Calculated properties

compound; space group; functional; result
MoCa2BaN4; Pmn2_1, #31; DFT-r2SCAN; "number of electrons in occupied 5p states per Ba atom 5.9; VBM-referenced center of mass of the occupied Ba 5p partial DOS -11.78 eV; number of electrons in occupied 4d states per Mo atom 4.0; VBM-referenced center of mass of the occupied Mo 4d partial DOS -3.12 eV; number of electrons in occupied 2p states per N atom 4.4; VBM-referenced center of mass of the occupied N 2p partial DOS -1.63 eV"
ordered Mg0.5Hg0.5Br2; R-3m, #166; r2SCAN+rVV10; "mean Bader atomic volume of magnesium 6.0 Å^3; mean Bader atomic volume of mercury 20.3 Å^3; mean Bader atomic volume of bromine 35.4 Å^3"